First-principles data

The (110) surface of ScTiNi2 [P4/mmm] (8.5 Å film) was studied in HSE06 hybrid DFT (remark: doubtful: it includes the strain energy of another functional's geometry), where its surface energy equals 1.42 J/m2.

Within GGA-PBEsol, the (100) facet of ScRhAu$_{2}$ [I$\bar{4}$m2] (4.0 Å thick layer) is found to have a surface energy of 1.65 J/m2.

Within SevenNet-l3i5+D3(BJ) (machine-learned potential), the (100) facet of BaCuSeF [P4/nmm] (4.2 Å thick layer) is found to have a surface energy of 0.57 J/m2.

The (110) facet of SrGa$_{2}$Al [Pnma] (9.1 Å thick layer) was studied in r2SCAN+D3(BJ), where its surface energy equals 1.11 J/m2.

The (10$\bar{1}$0) facet of Zr$_{3}$Pt$_{2}$AuAl$_{3}$ [P$\bar{6}$2m] (5.9 Å thick layer) was studied in GGA-PBEsol, where its surface energy equals 2.17 J/m2.

The (001) facet of FePt$_{2}$Ni$_{6}$ [C2/m] (14.4 Å thick layer) was studied in r2SCAN meta-GGA, where its surface energy equals 2.31 J/m2.

The (100) facet of BaPdSi$_{3}$ [I4mm] (8.7 Å thick layer) was studied in DFT-LDA (remark: doubtful: it includes the strain energy of another functional's geometry), where its surface energy equals 1.01 J/m2.

The (11$\bar{2}$0) facet of TiPd$_{4}$Al$_{3}$ [R$\bar{3}$m] (4.3 Å thick layer) was studied in HSE12 (remark: doubtful: it includes the strain energy of another functional's geometry), where its surface energy equals 1.50 J/m2.